DFT results

1. Au 3-atom cluster supported on TiN(111) with a complete F layer occupying the next layer of N sites, putative global minimum, unreacted with the surface: r2SCAN+rVV10 (remark: this method missed its lab check; the intact adatom is only metastable; rests on an intact structure that is metastable against reacting with the surface; an idealized termination) binding energy per atom against isolated adatoms (positive if bound) 1.12 eV, energy to detach one atom as an isolated adatom 1.41 eV
2. Mg_2/β-Si3N4(10-10) with surface NH2 and NH densities of 4.5 and 4.5 nm⁻², respectively, putative global minimum, unreacted with the surface: rev-vdW-DF2 (remark: the same calculation in r2SCAN+rVV10 missed its lab check) binding energy per atom against isolated adatoms (positive if bound) 0.09 eV, energy to detach one atom as an isolated adatom 0.18 eV, energy per atom relative to the bulk metal 1.02 eV, binding energy per atom against free atoms (positive if bound) 0.35 eV